Ti3WIr2 (P4/mmm) was studied in vdW-DF-cx, where its density of states within about 0.2 eV of the Fermi level equals 0.683 states/eV per atom.
SrSnZnSb2 (No. 36) (at the lattice parameters of BaSnZnSb2) was studied in HSE03, where its density of states within about 0.2 eV of the Fermi level equals 0.082 states/eV per atom.